First-principles data

Formula & Symmetry & expt. & Theory & Result \\
\hline
Ce3MgAlS7 & P63 & - & r2SCAN shifted to the HSE06 gap & refractive index at 589 nm (across c) 2.30; refractive index at 589 nm (along c) 2.26 \\
Rb$_2$BaCdF$_6$ & P2$_1$/c & - & r²SCAN & electrons per atom (filled shells, Rb 4p) 6.0; band centre from the valence band top (filled shells, Rb 4p) -7.71 eV; electrons per atom (filled shells, Ba 5p) 5.9; band centre from the valence band top (filled shells, Ba 5p) -9.07 eV; electrons per atom (filled shells, Cd 4d) 10; band centre from the valence band top (filled shells, Cd 4d) -4.60 eV \\
Li$_4$Pu$_3$HfS$_8$ & R$\bar{3}$m & - & r²SCAN & magnetisation 0.57 T; spin polarisation at Fermi level 100 % \\
La$_2$RhAu$_3$Al$_4$ & P$\bar{4}$m2 & - & r²SCAN & theoretical band gap with spin-orbit coupling 0.00 eV \\
MnSO$_4$·H$_2$O & C2/c & density 2.95 g/cm³ (szmikite) & r2SCAN+U & shear modulus 21.2 GPa; Young's modulus 55.3 GPa; Poisson ratio 0.30; density 2.91 g/cm³; hydrostatic bulk modulus 40.9 GPa; universal anisotropy index 1.3 \\
LaCu2Ga2 & I4/mmm & - & r²SCAN & absorption of a small sphere in water (400 to 700 nm) 24 μm²/μm³; absorption of a small sphere in water (700 to 1350 nm) 5.7 μm²/μm³ \\
BaSr(SO$_3$)$_2$ & C2/c & - & r2SCAN+SOC & valence spin splitting 0.00 meV; valence spin splitting coefficient α 0.00 eV Å; conduction spin splitting 0.00 meV; conduction spin splitting coefficient α 0.00 eV Å \\
Tl$_2$TcBr$_2$Cl$_4$ & I4/mmm & - & r2SCAN+rVV10 & sizes of spin moments (with spin-orbit coupling, Tc) 2.02 μB \\
Sc$_4$Ru$_3$Al & R$\bar{3}$m & - & r²SCAN & colour CIELAB (L*) 73; colour CIELAB (a*) 3; colour CIELAB (b*) 3; colour CIELAB (C*) 4 \\
La$_2$GeS$_5$ & P2$_1$/c & - & r²SCAN & elastic constant (C44) 26.7 GPa; elastic constant (C55) 26.5 GPa; elastic constant (C66) 35.6 GPa; elastic constant (C15) -6.5 GPa; elastic constant (C25) 7.0 GPa; elastic constant (C35) -1.6 GPa \\
Hf$_2$Cu$_2$Ga & P4/mbm & - & r²SCAN & volume 16 Å³ per atom \\
Y$_8$FeIn$_3$ & P6$_3$mc & - & r²SCAN & volume 28 Å³ per atom \\